TiCoNiAl (Pmmm, No. 47) | MACE-MPA-0 (machine-learned potential) (remark: doubtful: it relaxed to a cell whose proportions differ from the given one's by over 8%; without LO-TO splitting) | ω_max(Γ): 332 1/cm
PtPdAu2 (P2/m, No. 10), uniaxial [100] strain of +0.75% | PBEsol | a-axis length: 4.913 Å | b: 2.809 Å | unit cell dimension c: 13.77 Å | theoretical density: 18.23 g/cm3 | nearest-neighbor distance averaged over all atoms: 2.808 Å | min. Pd–1NN distance: 2.806 Å